Calculated properties

| crystal | system | theory | result |
|---|---|---|---|
| the second transition state in the aqueous cleavage of the Si-N bond of Si(OSiH3)(NH2)2-NHSiH3 (a cluster model of silicon oxynitride) by H2F3⁻ | 3 further explicit waters, etchant at 1 mol/L, associative path; at this point: H transfer | B3LYP-D4/C-PCM | Si–N(leaving group) distance 1.719 angstrom; magnitude of the unstable-mode frequency 854 1/cm |
| second intermediate in the aqueous cleavage of the Si-N bond of Si(OSiH3)2(NH2)-NHSiH3 (a cluster model of silicon oxynitride) by H2F3⁻ | 3 further explicit waters, etchant at 1 mol/L, associative path; at this point: adduct | B3LYP-D4/C-PCM | Si–N(leaving group) distance 1.827 angstrom; new Si–F bond length 1.723 angstrom; new bond–leaving group bond angle 89 deg |
| second intermediate that forms as the H₂F₃⁻ ion splits the Si–N bond of an aqueous Si(OH)F₂-NHSiH₃ cluster used to model Si3N4 | 3 further explicit waters, etchant at 1 mol/L, associative path; at this point: adduct | B3LYP-D4/C-PCM | Si–N(leaving group) distance 1.967 angstrom |
| fifth intermediate in the aqueous cleavage of the Si-N bond of Si(NH2)(OH)2-NHSiH3 (a cluster model of silicon nitride) by HF with H3PO4 | 3 further explicit waters, etchant at 1 mol/L, its parts already together, associative path; at this point: adduct | B3LYP-D4/C-PCM | Si–N(leaving group) distance 1.945 angstrom; new Si–F bond length 1.644 angstrom; new bond–leaving group bond angle 87 deg |
| the fourth transition state in the aqueous cleavage of the Si-N bond of Si(NH2)(OH)2-NHSiH3 (a cluster model of silicon nitride) by HF2⁻ with NH4⁺ | 3 further explicit waters, etchant at 1 mol/L, its parts already together, associative path; at this point: Si-N breaks | B3LYP-D4/C-PCM | Si–N(leaving group) distance 2.448 angstrom; magnitude of the unstable-mode frequency 148 1/cm |
| first transition state (TS1) of Si–N bond cleavage by H2O, assisted by NH₃, in the Si(CH₂SiH₃)(OH)₂-NHSiH₃ cluster model of SiCN in water | 3 further explicit waters, etchant at 1 mol/L, associative path; at this point: Si-O forms and H transfer | B3LYP-D4/C-PCM | Si–N(leaving group) distance 1.754 angstrom; magnitude of the unstable-mode frequency 441 1/cm; Si-O distance (forming bond) 1.963 angstrom; ∠(forming bond, bond to LG) 85 deg |
| third TS of aqueous Si–N bond scission by HF in Si(NH₂)₂(OH)-NHSiH₃ (a molecular model of silicon nitride) | 2 further explicit waters, etchant at 1 mol/L, associative path; at this point: H transfer | B3LYP-D4/C-PCM | Si–N(leaving group) distance 1.730 angstrom; magnitude of the unstable-mode frequency 125 1/cm |
| intermediate in the aqueous cleavage of the Si-N bond of Si(OPO(OH)2)(OH)2-NHSiH3 (a cluster model of nitride in phosphoric acid) by H2PO4⁻ | 3 further explicit waters, etchant at 1 mol/L, associative path; at this point: adduct | B3LYP-D4/C-PCM | Si–N(leaving group) distance 2.005 angstrom |
| first transition structure for solution-phase (water) acid hydrolysis of the Si–N linkage of Si(NH₂)₃–NH₂, a silicon nitride cluster model, with H₃O⁺ | 6 further explicit waters, etchant at 1 mol/L, associative path; at this point: Si-O forms | B3LYP-D4/C-PCM | Si–N(leaving group) distance 1.846 angstrom; magnitude of the unstable-mode frequency 40 1/cm; Si-O distance (forming bond) 2.579 angstrom; ∠(forming bond, bond to LG) 178 deg |
| third transition state in the aqueous cleavage of the Si-N bond of Si(NH2)F2-N(SiH3)2 (a cluster model of silicon nitride) by HF2⁻ with NH4⁺ | 3 further explicit waters, etchant at 1 mol/L, its parts already together, associative path; at this point: Si-F forms | B3LYP-D4/C-PCM | Si–N(leaving group) distance 1.736 angstrom; magnitude of the unstable-mode frequency 100 1/cm; Si-F distance (forming bond) 2.697 angstrom; ∠(forming bond, bond to LG) 174 deg |
| the third transition state in the aqueous cleavage of the Si-N bond of SiF3-NHBH2 (a cluster model of SiBN) by acid hydrolysis with H3O⁺ | 3 further explicit waters, etchant at 1 mol/L, associative path; at this point: H transfer | B3LYP-D4/C-PCM | Si–N(leaving group) distance 1.849 angstrom; magnitude of the unstable-mode frequency 961 1/cm |
| third intermediate in the aqueous cleavage of the Si-N bond of SiF3-N(CH3)SiH3 (a cluster model of SiCN) by water (helped by H3PO4) | 3 further explicit waters, etchant at 1 mol/L, associative path; at this point: adduct | B3LYP-D4/C-PCM | Si–N(leaving group) distance 1.961 angstrom |
| the second transition state in the aqueous cleavage of the Si-N bond of Si(OSiH3)(NH2)2-NHSiH3 (a cluster model of silicon oxynitride) by HF2⁻ with NH4⁺ | 3 further explicit waters, etchant at 1 mol/L, its parts already together, associative path; at this point: 2 H transfers | B3LYP-D4/C-PCM | Si–N(leaving group) distance 1.720 angstrom; magnitude of the unstable-mode frequency 632 1/cm |
| IM2 in H2O-driven scission of the Si–N bond of the SiBN model cluster SiF₃–NHBH₂ in water | 3 further explicit waters, in pure water, associative path; at this point: adduct | B3LYP-D4/C-PCM | Si–N(leaving group) distance 2.086 angstrom; new Si–O bond length 1.632 angstrom; new bond–leaving group bond angle 86 deg |
| the second intermediate in the aqueous cleavage of the Si-N bond of SiF3-N(SiH3)2 (a cluster model of silicon nitride) by H3PO4 | 2 further explicit waters, etchant at 1 mol/L, associative path; at this point: adduct | B3LYP-D4/C-PCM | Si–N(leaving group) distance 1.735 angstrom; new Si–O bond length 1.695 angstrom; new bond–leaving group bond angle 123 deg |
| fifth transition state in the aqueous cleavage of the Si-N bond of Si(NH2)2(OH)-NHSiH3 (a cluster model of silicon nitride) by acid hydrolysis with H3O⁺ | 6 further explicit waters, etchant at 1 mol/L, associative path; at this point: H transfer | B3LYP-D4/C-PCM | Si–N(leaving group) distance 1.806 angstrom; magnitude of the unstable-mode frequency 834 1/cm |
| third intermediate in the aqueous cleavage of the Si-N bond of SiF2-NH in the ring SiF2NH(SiH2NH) (a cluster model of silicon nitride) by F⁻ | 3 further explicit waters, etchant at 1 mol/L, associative path; at this point: adduct | B3LYP-D4/C-PCM | Si–N(leaving group) distance 1.996 angstrom |
| first intermediate in the aqueous cleavage of the Si-N bond of Si(NH2)(OH)2-N(SiH3)2 (a cluster model of silicon nitride) by F⁻ with NH4⁺ | 3 further explicit waters, etchant at 1 mol/L, its parts already together, associative path; at this point: adduct | B3LYP-D4/C-PCM | Si–N(leaving group) distance 1.752 angstrom; new Si–F bond length 1.719 angstrom; new bond–leaving group bond angle 93 deg |
| second intermediate in the aqueous cleavage of the Si-N bond of Si(NH2)(OH)2-NH2 (a cluster model of silicon nitride) by HF with H3PO4 | 3 further explicit waters, etchant at 1 mol/L, its parts already together, associative path; at this point: adduct | B3LYP-D4/C-PCM | Si–N(leaving group) distance 1.949 angstrom; new Si–F bond length 1.705 angstrom; new bond–leaving group bond angle 88 deg |
| first intermediate on the neutral-water route for aqueous cleavage of the Si–N bond of SiF₃–NHCH₃ (cluster model of SiCN) | 3 further explicit waters, in pure water, associative path; at this point: adduct | B3LYP-D4/C-PCM | Si–N(leaving group) distance 1.716 angstrom; new Si–O bond length 1.874 angstrom; new bond–leaving group bond angle 91 deg |
| third transition state in the aqueous cleavage of the Si-N bond of Si(OPO(OH)2)(OH)2-NHSiH3 (a cluster model of nitride in phosphoric acid) by two HF | 3 further explicit waters, etchant at 1 mol/L, its parts already together, associative path; at this point: Si-N breaks | B3LYP-D4/C-PCM | Si–N(leaving group) distance 2.486 angstrom; magnitude of the unstable-mode frequency 136 1/cm |
| intermediate 2 of Si(NH₂)(OH)₂-NH₂ + H2O (Si–N scission, NH₃-assisted, aqueous, silicon nitride cluster model) | 3 further explicit waters, etchant at 1 mol/L, associative path; at this point: adduct | B3LYP-D4/C-PCM | Si–N(leaving group) distance 2.025 angstrom |
| TS3, F⁻ cleavage of the Si-N bond of Si(NH₂)₂(OH)-NH₂ (SiN_x cluster), aqueous | 3 further explicit waters, etchant at 1 mol/L, associative path; at this point: H transfer | B3LYP-D4/C-PCM | Si–N(leaving group) distance 1.759 angstrom; magnitude of the unstable-mode frequency 540 1/cm |
| first intermediate along the Si–N bond-breaking pathway for Si(NH₂)₂(OH)-NHSiH₃ (SiN_x cluster model) + HF in water | 4 further explicit waters, etchant at 1 mol/L, associative path; at this point: adduct | B3LYP-D4/C-PCM | Si–N(leaving group) distance 1.734 angstrom; new Si–F bond length 1.717 angstrom; new bond–leaving group bond angle 91 deg |